Simulation summary

PBEsol on r2SCAN geometries run on rhodium aluminide (Pm-3m), Os solute, rich limits set by the pure elements or spontaneous vacancies, ignoring other compounds (remark: the same calculation in r2SCAN missed its lab check; this route is in doubt) finished: activation energy for Al-vacancy-mediated diffusion at equilibrium under Rh-rich conditions, referenced to the most stable site = 3.29 eV, equilibrium activation energy for diffusion by the Al vacancy mechanism, relative to its most stable site (Al-rich limit) = 9.10 eV
r²SCAN run on platinum dialuminide (Fm-3m), Sc solute, rich limits set by the pure elements or spontaneous vacancies, ignoring other compounds (remark: this method missed its lab check) finished: activation energy for Al-vacancy-mediated diffusion at equilibrium under Pt-rich conditions, referenced to the most stable site = 1.84 eV, equilibrium activation energy for diffusion by the Al vacancy mechanism, relative to its most stable site (Al-rich limit) = 3.29 eV
r²SCAN run on purple gold (Fm-3m), Mn solute, rich limits set by the pure elements or spontaneous vacancies, ignoring other compounds (remark: this method missed its lab check) finished: activation energy for Al-vacancy-mediated diffusion at equilibrium under Au-rich conditions, referenced to the most stable site = 2.22 eV, equilibrium activation energy for diffusion by the Al vacancy mechanism, relative to its most stable site (Al-rich limit) = 2.99 eV
optB86b-vdW on r2SCAN geometries run on nickel monoaluminide (Pm-3m), Y solute, rich limits set by the pure elements or spontaneous vacancies, ignoring other compounds (remark: the same calculation in r2SCAN missed its lab check) finished: activation energy for Al-vacancy-mediated diffusion at equilibrium under Ni-rich conditions, referenced to the most stable site = 2.21 eV, equilibrium activation energy for diffusion by the Al vacancy mechanism, relative to its most stable site (Al-rich limit) = 3.27 eV
optB86b-vdW on r2SCAN geometries run on NbAl3 (I4/mmm), dissolved Re, rich limits set by the pure elements or spontaneous vacancies, ignoring other compounds (remark: the same calculation in r2SCAN missed its lab check; this route is in doubt) finished: activation energy for Al-vacancy-mediated diffusion at equilibrium under Nb-rich conditions, referenced to the most stable site = 2.61 eV, equilibrium activation energy for diffusion by the Al vacancy mechanism, relative to its most stable site (Al-rich limit) = 5.41 eV
optB86b-vdW on r2SCAN geometries run on ScAl (Pm-3m), dissolved Ta, rich limits set by the pure elements or spontaneous vacancies, ignoring other compounds (remark: the same calculation in r2SCAN missed its lab check; this route is in doubt) finished: activation energy for Al-vacancy-mediated diffusion at equilibrium under Sc-rich conditions, referenced to the most stable site = 3.31 eV, equilibrium activation energy for diffusion by the Al vacancy mechanism, relative to its most stable site (Al-rich limit) = 4.41 eV
PBEsol on r2SCAN geometries run on copper dialuminide (I4/mcm), Bi solute, rich limits set by the pure elements or spontaneous vacancies, ignoring other compounds (remark: the same calculation in r2SCAN missed its lab check; this route is in doubt) finished: activation energy for Al-vacancy-mediated diffusion at equilibrium under Cu-rich conditions, referenced to the most stable site = 1.68 eV, equilibrium activation energy for diffusion by the Al vacancy mechanism, relative to its most stable site (Al-rich limit) = 1.95 eV
RPBE on r2SCAN geometries run on Al3Ni2 (P-3m1), Si solute, rich limits set by the pure elements or spontaneous vacancies, ignoring other compounds (remark: the same calculation in r2SCAN missed its lab check) finished: activation energy for Al-vacancy-mediated diffusion at equilibrium under Ni-rich conditions, referenced to the most stable site = 2.68 eV, equilibrium activation energy for diffusion by the Al vacancy mechanism, relative to its most stable site (Al-rich limit) = 3.67 eV